Computed values

* a-Si3N4 with 4.3 NH2/nm² and 4.3 NH/nm², bis(ethylbenzene)molybdenum adsorbed on a full inhibitor layer of acetylacetone (enol) (bound by Hacac + NH2* → C5H7O2* + NH3; 3.4 per nm²), less one molecule per cell,, supercell area of 1.16 nm²: r²SCAN+rVV10 (remark: crowded by its periodic images; one patch of a glass that a learned potential made; the slab has a lower form) shortest distance from the molecule's H to an inhibitor's O 2.46 Å, height of the precursor's Mo above the undisturbed layer's top heavy atom 2.0 Å, net Bader charge of the adsorbed molecule 0.01 e